DFT results

When Ti3Zn2Ga (Cmmm) (wavelength: 555, thickness: 200) is calculated with GGA-PBEsol, the least plasma energy over polarisations is 3.18 eV, the ratio of the second-greatest to the greatest of the three principal plasma energies is 1, the reflectance at 555 nm is 52 %, the plasmonic quality −ε1/ε2 at 555 nm is 0.00, the lightness L* is 77 and the redness a* is 0.00.

We ran r²SCAN on half-Heusler MnPtSb and found that its least plasma energy over polarisations is 5.29 eV, its ratio of the second-greatest to the greatest of the three principal plasma energies is 1, its share of sunlight that a flat surface absorbs is 50 %, its transmittance of daylight through a film 10 nm thick is 46 %, its plasmonic quality −ε1/ε2 at 633 nm is 0.00 and its reflectance at 633 nm is 25 %.

When double perovskite Sr2MgOsO6 is calculated with r²SCAN, the least plasma energy over polarisations is 1.91 eV, the ratio of the second-greatest to the greatest of the three principal plasma energies is 0.98, the share of sunlight that a flat surface absorbs is 78 %, the transmittance of daylight through a film 10 nm thick is 87 %, the plasmonic quality −ε1/ε2 at 633 nm is 0.00 and the reflectance at 633 nm is 15 %.

When Ho5Tl2Sb2 (Cmce) (wavelength: 633, thickness: 10) is calculated with GGA-PBEsol, the least plasma energy over polarisations is 1.59 eV, the ratio of the second-greatest to the greatest of the three principal plasma energies is 0.94, the reflectance at 633 nm is 41 %, the plasmonic quality −ε1/ε2 at 633 nm is 0.00, the lightness L* is 71 and the redness a* is 0.00.

When Zr3TiN4 (R-3m) is calculated with r²SCAN, the least plasma energy over polarisations is 6.99 eV, the ratio of the second-greatest to the greatest of the three principal plasma energies is 0.97, the share of sunlight that a flat surface absorbs is 15 %, the transmittance of daylight through a film 10 nm thick is 66 %, the plasmonic quality −ε1/ε2 at 633 nm is 5.95 and the reflectance at 633 nm is 92 %.

When Ti3SiN2 (P6_3/mmc) (wavelength: 633, thickness: 10) is calculated with GGA-PBEsol, the least plasma energy over polarisations is 2.99 eV, the ratio of the second-greatest to the greatest of the three principal plasma energies is 1, the reflectance at 633 nm is 68 %, the plasmonic quality −ε1/ε2 at 633 nm is 0.59, the lightness L* is 83 and the redness a* is 2.

When Nd4AsTe3 (Cmmm) (wavelength: 800, thickness: 10) is calculated with GGA-PBEsol, the least plasma energy over polarisations is 3.23 eV, the ratio of the second-greatest to the greatest of the three principal plasma energies is 0.94, the reflectance at 800 nm is 38 %, the plasmonic quality −ε1/ε2 at 800 nm is 0.18, the lightness L* is 57 and the redness a* is -2.

We ran r²SCAN on Tm2Au2In (P4/mbm) and found that its least plasma energy over polarisations is 3.18 eV and its ratio of the second-greatest to the greatest of the three principal plasma energies is 0.55.

We ran r²SCAN on alpha-YAl3 (wavelength: 633, thickness: 10) and found that its least plasma energy over polarisations is 3.61 eV, its ratio of the second-greatest to the greatest of the three principal plasma energies is 0.63, its reflectance at 633 nm is 57 %, its plasmonic quality −ε1/ε2 at 633 nm is 0.00, its lightness L* is 81 and its redness a* is -1.

When SrRuO3 (Pnma) is calculated with r²SCAN, the least plasma energy over polarisations is 2.92 eV, the ratio of the second-greatest to the greatest of the three principal plasma energies is 0.95, the share of sunlight that a flat surface absorbs is 68 %, the transmittance of daylight through a film 10 nm thick is 70 %, the plasmonic quality −ε1/ε2 at 633 nm is 0.00 and the reflectance at 633 nm is 21 %.

When SrHf3N4 (P6_3/mmc) (wavelength: 633, thickness: 10) is calculated with GGA-PBEsol, the least plasma energy over polarisations is 4.31 eV, the ratio of the second-greatest to the greatest of the three principal plasma energies is 1, the width of the clear window above the lowest plasmon is 0.16 eV, the reflectance at 633 nm is 81 %, the plasmonic quality −ε1/ε2 at 633 nm is 2.53 and the lightness L* is 69.

We ran r²SCAN on Nd5Se7 (C2/m) and found that its least plasma energy over polarisations is 0.90 eV, its ratio of the second-greatest to the greatest of the three principal plasma energies is 0.43, its share of sunlight that a flat surface absorbs is 76 %, its transmittance of daylight through a film 10 nm thick is 83 %, its plasmonic quality −ε1/ε2 at 633 nm is 0.00 and its reflectance at 633 nm is 18 %.

We ran r²SCAN on KSmB12 (Fm-3m) and found that its least plasma energy over polarisations is 1.88 eV, its ratio of the second-greatest to the greatest of the three principal plasma energies is 1, its share of sunlight that a flat surface absorbs is 72 %, its transmittance of daylight through a film 10 nm thick is 51 %, its plasmonic quality −ε1/ε2 at 633 nm is 0.00 and its reflectance at 633 nm is 32 %.

We ran GGA-PBEsol on TiNbO4 (Cmmm) (wavelength: 633, thickness: 10) and found that its least plasma energy over polarisations is 3.03 eV, its ratio of the second-greatest to the greatest of the three principal plasma energies is 0.79, its width of the clear window above the lowest plasmon is 1.30 eV, its reflectance at 633 nm is 7 %, its plasmonic quality −ε1/ε2 at 633 nm is 0.00 and its lightness L* is 41.

When rock-salt ThN (Fm-3m) (wavelength: 633, thickness: 10) is calculated with r²SCAN, the least plasma energy over polarisations is 6.67 eV, the ratio of the second-greatest to the greatest of the three principal plasma energies is 1, the width of the clear window above the lowest plasmon is 0.00 eV, the reflectance at 633 nm is 67 %, the plasmonic quality −ε1/ε2 at 633 nm is 1.31 and the lightness L* is 80.

When Ba6Bi3O (Cmc2_1) (wavelength: 633, thickness: 10) is calculated with GGA-PBEsol, the least plasma energy over polarisations is 0.84 eV, the ratio of the second-greatest to the greatest of the three principal plasma energies is 0.62, the reflectance at 633 nm is 38 %, the plasmonic quality −ε1/ε2 at 633 nm is 0.00, the lightness L* is 68 and the redness a* is 0.00.